First-principles data

Q: What does SevenNet-l3i5 (machine-learned potential) give for GaB2As3 (space group #156) (cell parameters taken from AlB2As3)?
A: The elastic stiffness coefficient c44 is 36.43 GPa, the ν (Hill average) is 0.272, the vL (polycrystal) is 4.934 km/s, the transverse elastic wave velocity in the polycrystal is 2.763 km/s and the elastic-constant Debye temperature TD is 360.4 K.

Q: What does PET-OMat-S (machine-learned potential) give for CrZrN2 (space group #187) (remark: not the ground state)?
A: The elastic stiffness coefficient c44 is 96.87 GPa and the ν (Hill average) is 0.322.